sodium aluminum sulfide NaAlS<sub>2</sub> (space group R-3m, No. 166)
functional: PET-OMat-S (machine-learned potential)
remark: doubtful: the cell is unstable against strain in DFT
C<sub>11</sub>: 98.63 GPa
C<sub>12</sub>: 29.48 GPa
C<sub>13</sub>: 11.41 GPa
C<sub>33</sub>: 170.8 GPa
C<sub>44</sub>: -11.87 GPa

B2 RhGa (space group Pm-3m, No. 221)
functional: SevenNet-l3i5 (machine-learned potential)
C<sub>11</sub>: 176.7 GPa
C<sub>12</sub>: 177.7 GPa
C<sub>44</sub>: 38.08 GPa

intermetallic Mn<sub>3</sub>CoSn<sub>4</sub> (space group P4/mmm, No. 123)
functional: MACE-MPA-0 (machine-learned potential)
remark: doubtful: it relaxed to a cell whose proportions differ from the given one's by over 8%
C<sub>11</sub>: 63.39 GPa
C<sub>12</sub>: 43.59 GPa
C<sub>13</sub>: 49.86 GPa
C<sub>33</sub>: 87.83 GPa
C<sub>44</sub>: 0.52 GPa

Mn2MoN (space group P-6m2)
functional: SevenNet-0 (machine-learned potential)
C<sub>11</sub>: 317.7 GPa
C<sub>12</sub>: 344.4 GPa
C<sub>13</sub>: 186.0 GPa
C<sub>33</sub>: 358.1 GPa
C<sub>44</sub>: 5.14 GPa